DFT results

* quartz-type GeO2, Si_Ge–Al_Ge complex, charge 0, spin 1/2, about C1 symmetry, nucleus: Ge with 4 O at 1.72 to 1.75 Å, 3.96 Å from the atom with the most spin: r2SCAN on HSE06 geometries (remark: HSE06, which gave the structure, may spread the hole too far) quadrupole coupling eQVzz/h of ⁷³Ge 15.9 MHz, net spin on the atom (in its Voronoi cell) -0.002 electrons